Calculated properties

DFT (r2SCAN) run on Bi3TaO7 (space group C2221) (remark: signs depend on the cell's orientation) finished: second-order NLO tensor element d14 = -1.00 pm/V
DFT (r2SCAN) run on silver metaborate (AgBO2) (space group I-42d) (remark: signs depend on the cell's orientation) finished: second-order NLO tensor element d14 = -1.05 pm/V
DFT (r2SCAN) run on Mg4SiS6 (space group Cc) (remark: signs depend on the cell's orientation) finished: second-order NLO tensor element d11 = -1.20 pm/V, second-order NLO tensor element d33 = 1.16 pm/V, second-order NLO tensor element d13 = 1.07 pm/V, second-order NLO tensor element d12 = 0.43 pm/V, second-order NLO tensor element d32 = -0.35 pm/V, second-order NLO tensor element d31 = -0.18 pm/V
DFT (r2SCAN) run on Ga2SiSe (space group I-42d) (remark: signs depend on the cell's orientation) finished: second-order NLO tensor element d14 = -103 pm/V
DFT (r2SCAN) run on monoclinic Cu2SiS3 (space group Cc) (remark: signs depend on the cell's orientation) finished: second-order NLO tensor element d33 = -24.1 pm/V, second-order NLO tensor element d32 = -18.1 pm/V, second-order NLO tensor element d12 = -15.7 pm/V, second-order NLO tensor element d11 = 13.0 pm/V, second-order NLO tensor element d13 = -9.04 pm/V, second-order NLO tensor element d31 = -7.85 pm/V
DFT (r2SCAN) run on perovskite bismuth indate (space group Pna21) (remark: signs depend on the cell's orientation) finished: second-order NLO tensor element d33 = -9.79 pm/V, second-order NLO tensor element d31 = -1.84 pm/V, second-order NLO tensor element d32 = -0.24 pm/V
DFT (r2SCAN) run on TaRuSb (space group F-43m) (remark: signs depend on the cell's orientation) finished: second-order NLO tensor element d14 = 38.8 pm/V
DFT (r2SCAN) run on Ba2MgP2 (space group Cmc21) (remark: signs depend on the cell's orientation) finished: second-order NLO tensor element d33 = 27.3 pm/V, second-order NLO tensor element d31 = -12.3 pm/V, second-order NLO tensor element d32 = -8.03 pm/V